1. (0001) slab in vacuum with 10 cation layers cleaved from bulk wurtzite GaN (space group P6_3mc), 2×2 cell of 35 Å², 1 N³⁻ adsorbed on the positive-polarization face and 1 N³⁻ vacancies on the negative-polarization face: r²SCAN+rVV10 (remark: not checked against measurements) mean bond length of N bound to 3 cations (at the polarization's positive face) 1.99 Å, mean Bader charge of N bound to 3 cations (at the polarization's positive face) -1.38 e, mean bond length of N bound to 4 cations (at the polarization's positive face) 1.97 Å, mean Bader charge of N bound to 4 cations (at the polarization's positive face) -1.58 e